Ni2Ca3Sr2 in No. 12 was studied in r²SCAN, where its mean distance from the Ni site to its 7 nearest neighbours equals 3.024 Å.
Ni2FeTe4 in No. 12 was studied in GGA-PBEsol, where its mean distance from the Ni site to its 7 nearest neighbours equals 2.613 Å.